- first transition state in the aqueous oxidation of the Si-Si bond of SiH(OH)-Si on an edge of a ten-atom cage cut from silicon and capped with H, as on a (100) face (a cluster model of silicon) by HO2⁻, 3 further explicit waters, etchant at 1 mol/L, multistep oxidation; at this point: Si-O forms: B3LYP-D4/C-PCM Si-Si distance (bond to the leaving group) 2.352 Å, magnitude of the imaginary frequency 130 cm-1, Si-O distance (forming bond) 2.399 Å, angle between the forming bond and the bond to the leaving group 78 degrees
- second intermediate in the aqueous cleavage of the Si-Si bond of SiH2(OH)-SiH2OH (a cluster model of silicon) by F⁻, 3 further explicit waters, etchant at 1 mol/L, associative path; at this point: with the bond broken and a new group on the center: B3LYP-D4/C-PCM Si-Si distance (bond to the leaving group) 4.189 Å, Si-F distance (new bond) 1.641 Å, angle between the new bond and the bond to the leaving group 107 degrees
- transition state in the aqueous oxidation of the Si-Si bond of SiH-Si at a corner of a ten-atom cage cut from silicon and capped with H, as on a (111) face (a cluster model of silicon) by H2O2, 3 further explicit waters, etchant at 1 mol/L, one-step oxidation; at this point: 2 Si-O bonds form, Si-Si breaks and O-O breaks: B3LYP-D4/C-PCM Si-Si distance (bond to the leaving group) 2.424 Å, magnitude of the imaginary frequency 328 cm-1, Si-O distance (forming bond) 2.623 Å, angle between the forming bond and the bond to the leaving group 44 degrees
- third transition state in the aqueous cleavage of the Si-Si bond of SiH(SiH3)2-SiH3 (a cluster model of silicon) by water (helped by NH3), 3 further explicit waters, etchant at 1 mol/L, associative path; at this point: H transfer: B3LYP-D4/C-PCM Si-Si distance (bond to the leaving group) 4.010 Å, magnitude of the imaginary frequency 985 cm-1
- first transition state in the aqueous oxidation of the Si-Si bond of Si(OH)F2-SiH3 (a cluster model of silicon) by H2O2, 3 further explicit waters, etchant at 1 mol/L, multistep oxidation; at this point: Si-O forms and H transfer: B3LYP-D4/C-PCM Si-Si distance (bond to the leaving group) 2.350 Å, magnitude of the imaginary frequency 330 cm-1, Si-O distance (forming bond) 1.899 Å, angle between the forming bond and the bond to the leaving group 90 degrees
- gaseous Si(SiMe3)F2, name: difluoro(trimethylsilyl)silicon: ωB97X-D3(BJ) Si-Si distance 2.367 Å, Si-F distance (center to ligand) 1.615 Å, F-Si-F angle (at the central atom) 105 degrees, F-Si-Si angle (at the central atom) 108 degrees
- second transition state in the aqueous cleavage of the Si-Si bond of SiH2(SiH3)-SiH3 (a cluster model of silicon) by NH2O⁻, 3 further explicit waters, etchant at 1 mol/L, associative path; at this point: Si-Si breaks: B3LYP-D4/C-PCM Si-Si distance (bond to the leaving group) 3.601 Å, magnitude of the imaginary frequency 98 cm-1
- second transition state in the aqueous oxidation of the Si-Si bond of Si(SiH3)(OH)2-SiH3 (a cluster model of silicon) by peracetic acid, 3 further explicit waters, etchant at 1 mol/L, multistep oxidation; at this point: 2 Si-O bonds form, Si-Si breaks and O-O breaks: B3LYP-D4/C-PCM Si-Si distance (bond to the leaving group) 2.440 Å, magnitude of the imaginary frequency 472 cm-1, Si-O distance (forming bond) 2.969 Å, angle between the forming bond and the bond to the leaving group 96 degrees